Calculated properties

Task: estimate the DFT-r2SCAN result for a free-standing 2D crystal of Bi2InSbTe6 (remark: doubtful).
Answer: harmonic average of the effective mass of holes over crystal directions 0.356 m₀

Q: What does PBE+D3(BJ) give for LiO2P (space group P3m1)?
A: The harmonic average of the effective mass of holes over crystal directions is 0.520 m₀.

Task: estimate the DFT-PBE result for O6Si2Zr (space group C222) (remark: doubtful).
Answer: harmonic average of the effective mass of holes over crystal directions 1.998 m₀

Q: What does DFT-PBE give for BaTe2 (space group I4/mcm) (+2% biaxial strain parallel to (001))?
A: The harmonic average of the effective mass of holes over crystal directions is 0.404 m₀, the energy relative to the unstrained structure is 5.556 meV per atom and the direction-averaged in-plane stress σ_ip (positive for tension) is 1.101 GPa.

Q: What does optB88-vdW give for FK (space group Fm-3m) (remark: doubtful)?
A: The harmonic average of the effective mass of holes over crystal directions is 2.829 m₀.

Q: What does DFT-PBE give for Al2AsSb (space group R3m)?
A: The harmonic average of the effective mass of holes over crystal directions is 0.176 m₀, the G_Hill is 33.07 GPa, the E_VRH is 82.93 GPa, the second-order elastic constant C11 is 104.7 GPa and the second-order elastic constant C12 is 33.30 GPa.

Task: estimate the r2SCAN+rVV10 result for InO3Sc (space group P63/mmc) (at the lattice parameters of InAlO3) (remark: doubtful).
Answer: harmonic average of the effective mass of holes over crystal directions 1.161 m₀

Task: estimate the DFT (LDA) result for ordered ZnS0.75Se0.25 (space group Pm).
Answer: harmonic average of the effective mass of holes over crystal directions 0.398 m₀

Task: estimate the DFT-r2SCAN result for Ca2O9SrTi3 (space group Amm2).
Answer: harmonic average of the effective mass of holes over crystal directions 1.218 m₀

Q: What does DFT-PBE give for GaO3Sc (space group P63/mmc)?
A: The harmonic average of the effective mass of holes over crystal directions is 1.111 m₀.

Q: What does MS2 give for Ag3BrS (space group R32)?
A: The harmonic average of the effective mass of holes over crystal directions is 1.270 m₀.

Q: What does DFT-PBE give for GeHfO4 (space group Cmmm)?
A: The harmonic average of the effective mass of holes over crystal directions is 1.724 m₀, the G_Hill is 110.2 GPa, the E_VRH is 281.0 GPa, the Poisson's ratio (Voigt–Reuss–Hill average) is 0.274, the isotropic aggregate V_P is 6.768 km/s and the speed of sound (shear waves, polycrystal) is 3.773 km/s.

Q: What does LAK give for β-tridymite SiO2 (space group P63/mmc) (-3% biaxial strain in the (11-20) plane) (remark: doubtful)?
A: The harmonic average of the effective mass of holes over crystal directions is 1.520 m₀.

Q: What does LAK give for Ge2MgO6Te (space group Fm-3m) (remark: doubtful)?
A: The harmonic average of the effective mass of holes over crystal directions is 1.353 m₀.

Task: estimate the DFT-PBEsol result for GeSc2S4 (space group I-4m2) (remark: doubtful: the gap is so narrow that the bands may be inverted).
Answer: harmonic average of the effective mass of holes over crystal directions 0.192 m₀

Q: What does DFT-r2SCAN give for HfTi2SiO8 (space group Pmmm)?
A: The harmonic average of the effective mass of holes over crystal directions is 2.291 m₀.